According to HSE06, Cs$_{2}$CrF$_{5}$ [P4/mmm] (at the lattice parameters of Cs$_{2}$MoF$_{5}$) has a net magnetization of 0.00 μ_B/atom.